DFT results

Task: estimate the DFT (PBEsol) result for tetragonal LaNbS₄ [I4̄m2] (3 GPa) (remark: doubtful).
Answer: DOS within ~0.2 eV of EF 0.127 states/eV per atom

Q: What does DFT (PBE) give for Mn3CuAu2Sn2 [Amm2] (+2% uniaxial strain along [100], other dimensions held)?
A: The magnetic moment is 1.3 μB per atom.

Q: What does HSE06@PBE give for trigonal Ga₆TeS₂Se₃ [P321] ((0001)-plane biaxial strain: -3.6%)?
A: The calculated direct band gap is 2.291 eV.

Q: What does DFT (PBEsol) give for AuAg3Sn4 [P2/m]?
A: The DOS within ~0.2 eV of EF is 0.358 states/eV per atom.